reorganized form of the bare monoclinic ZrO2 (001) facet after removal of 0.9 O/nm² and addition of 2 Br in place of each, surface unit cell of 1.07 nm² by r²SCAN+rVV10 -> energy of the highest occupied electronic state in the slab's upper half, with the vacuum level at zero -7.76 eV, E_LUMO − E_vac for the upper half of the slab -3.82 eV
Ge(110) with 1 ML on-top H (one per top Ge) and 0.7 O/nm² adsorbed, surface unit cell of 1.36 nm² by HSE06//r²SCAN+rVV10 (remark: r2SCAN+rVV10 missed its lab check on level shifts) -> energy of the highest occupied electronic state in the slab's upper half, with the vacuum level at zero -4.75 eV, E_LUMO − E_vac for the upper half of the slab -3.35 eV
β-Si3N4(0001) surface bearing 6.0 OH and 6.0 NH per nm², with 4.0 HCl per nm² adsorbed, surface unit cell of 1.50 nm² by r²SCAN+rVV10 (remark: a rebuilt layer, which a real surface needn't reach; the starting surface has a lower form) -> energy of the highest occupied electronic state in the slab's upper half, with the vacuum level at zero -6.75 eV, E_LUMO − E_vac for the upper half of the slab -1.46 eV
amorphous HfO2 with 6.7 OH per nm², after adsorbing 0.8 HF per nm², 1.20 nm² cell by r²SCAN+rVV10 (remark: a rebuilt layer, which a real surface needn't reach; one patch of a glass that a learned potential made) -> energy of the highest occupied electronic state in the slab's upper half, with the vacuum level at zero -5.83 eV, E_LUMO − E_vac for the upper half of the slab -1.64 eV
reconstructed hydroxylated tetragonal SrTiO3(001), SrO-terminated, with OH bridging two Sr and lattice OH, after replacing 3.3 OH per nm² by Cl, surface unit cell of 1.21 nm² by r²SCAN+rVV10 -> energy of the highest occupied electronic state in the slab's upper half, with the vacuum level at zero -7.55 eV, E_LUMO − E_vac for the upper half of the slab -4.95 eV
initially clean rutile SnO2(110) with 0.8 O atoms per nm² each replaced by 2 Br atoms, surface unit cell of 1.29 nm² by r²SCAN+rVV10 (remark: sensitive to the slab's thickness) -> energy of the highest occupied electronic state in the slab's upper half, with the vacuum level at zero -7.32 eV, E_LUMO − E_vac for the upper half of the slab -6.43 eV
GaN(0001) (0.75 ML NH2 and 0.25 ML NH3 filling the Ga top sites) + 1.9 HCl adsorbed per nm², surface unit cell of 1.05 nm² by r²SCAN+rVV10 (remark: a rebuilt layer, which a real surface needn't reach; the polar slab has an unscreened field) -> energy of the highest occupied electronic state in the slab's upper half, with the vacuum level at zero -5.87 eV, E_LUMO − E_vac for the upper half of the slab -2.45 eV
α-quartz SiO2(10-10) with 7.6 vicinal silanols per nm², after replacing 2.3 OH per nm² by Cl, 1.31 nm² cell by r²SCAN+rVV10 -> energy of the highest occupied electronic state in the slab's upper half, with the vacuum level at zero -8.28 eV, E_LUMO − E_vac for the upper half of the slab -1.29 eV
1.9 Cl/nm² adsorbed on the initially bare 4H-SiC (11-20) surface, surface unit cell of 1.07 nm² by HSE06//r²SCAN+rVV10 (remark: r2SCAN+rVV10 missed its lab check on level shifts) -> energy of the highest occupied electronic state in the slab's upper half, with the vacuum level at zero -6.22 eV, E_LUMO − E_vac for the upper half of the slab -4.77 eV
I/Si(100), coverage 10.2 I nm⁻², adsorbed on the clean p(2×2) buckled-dimer reconstruction, surface unit cell of 1.18 nm² by HSE06//r²SCAN+rVV10 (remark: a rebuilt layer, which a real surface needn't reach; r2SCAN+rVV10 missed its lab check on level shifts) -> energy of the highest occupied electronic state in the slab's upper half, with the vacuum level at zero -6.05 eV, E_LUMO − E_vac for the upper half of the slab -4.19 eV